Calculated properties

Ag₄BrI₃ (No. 156) | PBEsol | lattice constant a 9.037 Å | lattice constant c 14.65 Å
hexagonal close-packed cadmium, at a (0001) biaxial strain of +2% | PBE | lattice constant a 3.096 Å | lattice constant c 5.560 Å; vs measured: unstrained Cd (hexagonal, P63/mmc): a = 2.98, c = 5.62 Å
Mo₂Pt₄NiSi₅ (No. 6), substitutional Sb impurity at the Si site (site 5 of 5), 1 in every 10 substituted | r2SCAN | lattice constant a 5.503 Å | lattice constant b 3.438 Å | lattice constant c 9.521 Å | mean distance from the doped site to its 8 nearest neighbours 2.704 Å | change in volume per atom 2.370 %
Hg2AsI (R3m) | PBEsol | lattice constant a 4.500 Å | lattice constant c 22.84 Å | density 7.500 g/cm³ | mean distance to the nearest neighbour 2.674 Å | shortest distance between two atoms 2.531 Å
VWSi4 (Cmmm) | PBEsol | lattice constant a 4.484 Å | lattice constant b 7.803 Å | lattice constant c 4.478 Å | density 7.358 g/cm³ | mean distance to the nearest neighbour 2.570 Å | shortest distance between two atoms 2.550 Å
1T-hafnium disulfide (No. 164) | PBE+D3(BJ) | lattice constant a 3.605 Å | lattice constant c 5.747 Å | density 6.230 g/cm³ | mean distance to the nearest neighbour 2.541 Å | mean spacing of the layers 5.747 Å; vs measured: a = 3.62, c = 5.82 Å (CdI2 type), density 6.03 g/cm³ (hexagonal, theoretical density)
Mo3Al (Immm) | PBE | lattice constant a 3.186 Å | lattice constant b 4.420 Å | lattice constant c 8.836 Å | density 8.403 g/cm³ | mean distance to the nearest neighbour 2.666 Å | shortest distance between two atoms 2.647 Å; vs measured: Mo3Al (Pm-3n): density 8.619 g/cm³ (X-ray)
RhNiAs (No. 129) | PBEsol | lattice constant a 3.559 Å | lattice constant c 6.113 Å; vs measured: a = 3.55, c = 6.157 Å (zaccariniite, Cu2Sb type)
Fe₂CoAl (No. 123) | PBE | lattice constant a 3.554 Å | lattice constant c 3.776 Å
MgZn7O8 (P3m1) | PBEsol | lattice constant a 3.238 Å | lattice constant c 20.77 Å
Zn3GaAlN4 (Cc) | PBEsol | lattice constant a 14.32 Å | lattice constant b 6.425 Å | lattice constant c 5.638 Å | density 4.550 g/cm³ | mean distance to the nearest neighbour 1.877 Å | β of the conventional cell 100.9 °
WMoO₆ (No. 99) | LDA | lattice constant a 5.273 Å | lattice constant c 3.907 Å
rubidium tetrafluoromanganate(II) (No. 69) | PBEsol | lattice constant a 5.958 Å | lattice constant b 5.958 Å | lattice constant c 13.73 Å
rock-salt HfC (Fm-3m) | LDA | lattice constant a 4.577 Å; vs measured: a = 4.636 Å (powder, X-ray diffraction)
Cd₃Hg₃Se₂Te₄ (No. 1), substitutional Au impurity at the Hg site (site 1 of 3), 1 in every 6 substituted | r2SCAN | lattice constant a 4.501 Å | lattice constant b 7.825 Å | lattice constant c 12.03 Å | mean distance from the doped site to its 4 nearest neighbours 2.709 Å | change in volume per atom -1.472 %
Si₅Ge₄Sn (No. 160) | r2SCAN | lattice constant a 3.981 Å | lattice constant c 49.03 Å
In₄AlAs₅ (No. 8) | r2SCAN | lattice constant a 7.374 Å | lattice constant b 4.258 Å | lattice constant c 17.57 Å
MgZnO₂ (No. 8), substitutional Mn impurity at the Zn site (site 2 of 3), 1 in every 6 substituted | PBEsol | lattice constant a 16.92 Å | lattice constant b 3.276 Å | lattice constant c 5.162 Å | mean distance from the doped site to its 4 nearest neighbours 2.025 Å | change in volume per atom 0.768 %
ZrNbC₂ (No. 123) | PBE | lattice constant a 3.248 Å | lattice constant c 4.585 Å
SnGeSi₈ (No. 8) | PBE | lattice constant a 6.860 Å | lattice constant b 3.964 Å | lattice constant c 16.40 Å | density 3.128 g/cm³ | mean distance to the nearest neighbour 2.393 Å | mean distance from Sn to its 4 nearest neighbours 2.542 Å
carbon, substitutional P atom in a sheet, 1 in every 32 substituted | PBEsol | lattice constant a 2.472 Å | height between the outermost atoms 1.256 Å | mean distance from the doped site to its 3 nearest neighbours 1.751 Å | change in area per atom 1.059 %
CdZn₄S₅ (No. 160) | PBEsol | lattice constant a 3.842 Å | lattice constant c 47.58 Å | density 4.377 g/cm³ | mean distance to the nearest neighbour 2.336 Å | shortest distance between two atoms 2.312 Å
Ta2Se (P4/nmm), S substituting for Se, 1 in 8 | r2SCAN+D3(BJ) | lattice constant a 3.359 Å | lattice constant c 9.868 Å | mean distance from the doped site to its 5 nearest neighbours 2.568 Å | change in volume per atom -1.023 %
SnSi₃C₂Ge₂ (No. 156), substitutional Sb impurity at the Sn site, 1 in every 4 substituted | PBEsol | lattice constant a 3.617 Å | lattice constant c 12.03 Å | mean distance from the doped site to its 4 nearest neighbours 2.194 Å | change in volume per atom 0.657 %
AlAgCu₂ (No. 10), substitutional Au impurity at the Ag site, 25% Au-doped | PBE | lattice constant a 4.502 Å | lattice constant b 2.898 Å | lattice constant c 4.525 Å | mean distance from the doped site to its 12 nearest neighbours 2.729 Å | change in volume per atom 0.029 %
HfPtS₄ (No. 10) | PBE+D3(BJ) | lattice constant a 5.622 Å | lattice constant b 3.596 Å | lattice constant c 5.883 Å | density 7.011 g/cm³ | mean distance to the nearest neighbour 2.446 Å | β of the conventional cell 92.23 °
arsenic selenide, nanosheet | PBEsol | lattice constant a 4.138 Å | lattice constant b 12.02 Å | mean distance to the nearest neighbour 2.401 Å | height between the outermost atoms 2.942 Å | mean distance from Se to its 2 nearest neighbours 2.438 Å
cubic SrTiO3 (Pm-3m), In substituting for Ti, 1 in 8 | PBE | lattice constant a 3.974 Å | mean distance from the doped site to its 6 nearest neighbours 2.096 Å | change in volume per atom 2.852 %
elpasolite Cs₂LiLuCl₆, substitutional Ce impurity at the Lu site, 1 in every 4 substituted | PBE | lattice constant a 10.61 Å | mean distance from the doped site to its 6 nearest neighbours 2.750 Å | change in volume per atom 1.856 %
W4S3Se5 (P3m1) | PBE+D3(BJ) | lattice constant a 3.231 Å | lattice constant c 25.10 Å
TaIrCo₂ (No. 123), substitutional Pd impurity at the Ir site, 1 in every 8 substituted | PBE | lattice constant a 3.770 Å | lattice constant c 3.701 Å | mean distance from the doped site to its 12 nearest neighbours 2.662 Å | change in volume per atom 0.060 %
NiFe, (101)-oriented film, film thickness ~10 Å, {111}-oriented with respect to the parent cubic axes | PBEsol | lattice constant a 2.466 Å | lattice constant b 4.309 Å | mean distance to the nearest neighbour 2.446 Å | height between the outermost atoms 8.059 Å